Simulation summary

In2Al2BAs2P3 (space group Cm); DFT-PBEsol; mean atomic volume 21.0 Å3/atom
Al4GaN5 (space group I-4); PET-MAD-S 1.6+D3(BJ) (machine-learned potential); mean atomic volume 10.5 Å3/atom
FeTi3 (space group C2/m); DFT (r2SCAN); mean atomic volume 14.8 Å3/atom
Sc6O5 (space group C2/m); DFT (r2SCAN); mean atomic volume 12.1 Å3/atom
V5Nb3 (space group Cmmm); DFT (r2SCAN); mean atomic volume 15.1 Å3/atom
TaVGa (space group Imma); PET-OMat-S (machine-learned potential); mean atomic volume 15.4 Å3/atom
Mn2ErGe2 (space group I4/mmm); DFT-PBEsol; mean atomic volume 16.1 Å3/atom
Au2NaCs3As2 (space group Pm); DFT (r2SCAN); mean atomic volume 34.9 Å3/atom
Sb6SSe3Te5 (space group Cm); rVV10; mean atomic volume 31.2 Å3/atom
In8Mg (space group I4/mmm); DFT-PBEsol; mean atomic volume 24.9 Å3/atom
Cu4NiCo (space group Cm); EAM (force field); mean atomic volume 11.7 Å3/atom
CuPdTiHf (space group P4mm); DFT (r2SCAN); mean atomic volume 16.1 Å3/atom
PdPtTe2Se2 (space group Pc); DFT-PBEsol; mean atomic volume 21.5 Å3/atom
Pt2S3Se (space group P2/m); HSE06+D3; mean atomic volume 19.3 Å3/atom
LaPtO4 (space group P-1); DFT-PBEsol; mean atomic volume 14.1 Å3/atom
SnAgBaNaSe4 (space group I-4); hybrid DFT (HSE06); mean atomic volume 29.4 Å3/atom
L12 NiFe3; EAM (force field); mean atomic volume 10.6 Å3/atom
Ni4Pt2Co3 (space group C2/m); DFT-PBEsol; mean atomic volume 11.6 Å3/atom
IrCs3H6 (space group Fm-3m); hybrid DFT (HSE06); mean atomic volume 19.0 Å3/atom
MgCd2ZnTeS3 (space group Cm); PET-OMAD-S (machine-learned potential); mean atomic volume 24.9 Å3/atom
IrNb8 (space group I4/mmm); MACE-MPA-0 (machine-learned potential); mean atomic volume 17.6 Å3/atom
Sc4CS3 (space group I4/mmm); r2SCAN+rVV10; mean atomic volume 16.5 Å3/atom
ScMo5 (space group C2/m); DFT (r2SCAN); mean atomic volume 16.3 Å3/atom
YIr2P2 (space group P4/nmm); DFT (r2SCAN); mean atomic volume 16.0 Å3/atom